Calculations on ordered CaHg0.5Zn0.5S2 [R3m, #160] with DFT-r2SCAN (remark: without LO-TO splitting) yield an ω_max(Γ) of 347 cm^-1. With PET-OMAD-S (machine-learned potential), we obtain for BiLaRb2STe3 [Pm, #6] an incompressibility of 26 GPa. With DFT-r2SCAN, we obtain for rock-salt CaO (-1.5% strain applied along the [110] axis) a calculated energy gap of 4.14 eV. Experimentally, unstrained CaO (rocksalt, Fm-3m) has a band gap of 6.9 eV. With DFT-r2SCAN, we obtain for Co4FeMn3 [Im-3m, #229] (remark: without LO-TO splitting) an ω_max(Γ) of 321 cm^-1. With DFT-PBEsol, we obtain for hcp Rb (remark: without LO-TO splitting) an ω_max(Γ) of 50 cm^-1. With DFT-r2SCAN, we obtain for ordered AlP0.5Sb0.5 [R3m, #160] (at 4 GPa) a lattice parameter a of 4.043 Å, a unit-cell parameter c of 39.87 Å, a calculated density of 3.649 g/cc, a mean nearest-neighbor separation of 2.430 Å, a minimum first-shell coordination distance d_min of P of 2.335 Å and a longest P bond length in the first coordination shell of 2.427 Å. Calculations on O6RuTaV [P42nm, #102] with AM05 (remark: doubtful: it includes the strain energy of another functional's geometry) yield an E_form of -2.16 eV/atom. With DFT-HSE06, we obtain for Hf2N2Se [P63/mmc, #194] (biaxial ε∥ = +1.5%, (0001) plane) an average volume per atom of 15.2 Å³ per atom. Calculations on Al3Pd2Rh [P-3m1, #164] with HSE12 yield a calculated energy gap of 0.00 eV. With DFT-PBEsol, we obtain for full-Heusler Fe2SnTi ([001], [110] shear strain component = +5.4%) an electronic DOS in a window of about ±0.2 eV centered on the Fermi energy of 0.260 states/eV per atom, a mean Fermi velocity ⟨vF⟩ of 1.568 10⁵ m/s, an energy relative to the unstrained structure of 14.37 meV per atom and a shear stress τ of 6.428 GPa. With DFT (LDA), we obtain for ordered Rb0.5K0.5HCl2 [I422, #97] (remark: doubtful) a directionally averaged hole effective mass (harmonic mean) of 1.422 m_0. With DFT-r2SCAN, we obtain for AgSe2Y [P2/m, #10] an electron effective mass m* of 0.57 m_0. Calculations on NbRe2V [Fm-3m, #225] with DFT-PBEsol yield an electronic DOS in a window of about ±0.2 eV centered on the Fermi energy of 0.402 states/eV per atom, a mean Fermi velocity ⟨vF⟩ of 3.896 10⁵ m/s, a VRH shear modulus G of 142.1 GPa, an isotropic Young's modulus in the Voigt–Reuss–Hill (VRH) scheme of 366.7 GPa, a c11 of 521.8 GPa and a c12 of 175.7 GPa. Calculations on AsNbPW [Imm2, #44] with DFT-r2SCAN yield an electronic DOS in a window of about ±0.2 eV centered on the Fermi energy of 0.401 states/eV per atom, a mean Fermi velocity ⟨vF⟩ of 4.840 10⁵ m/s, a polarization-averaged intraband plasma energy of 4.236 eV and a ρ × λ (directional average) of 15.26 10⁻¹⁶ Ω m². Calculations on At2Cs2ORb2 [I4/mmm, #139] with DFT-r2SCAN yield an average volume per atom of 45.3 Å³ per atom. With SOGGA, we obtain for Ba4O8Sr2Zr [I4/mmm, #139] (remark: doubtful: it includes the strain energy of another functional's geometry) an energy relative to the composition-weighted average of Sr6ZrO8 and Ba6ZrO8 in their Fm-3m forms of 26.08 meV per atom.